formation of CH₂CH₂I* and H* from CH₃CH₂I* on the Ru(0001) slab with EtCp preadsorbed at a surface density of 1.9 nm⁻², lateral cell area: 1.59 nm² by RPBE//rev-vdW-DF2 (remark: the saddle is mainly another motion than the bond's breaking; a reactant or product has no intact minimum; further bonds break past the saddle) → activation barrier from the adsorbed reactant 0.09 eV